Computed values

## TaSe2, neutral Ta vacancy in a sheet, 36-atom cell
PBE results
thickness t measured between outermost atomic centres: 3.305 Å
average outward breathing displacement of the defect's nearest neighbours: -0.017 Å
maximum host-atom displacement: 0.109 Å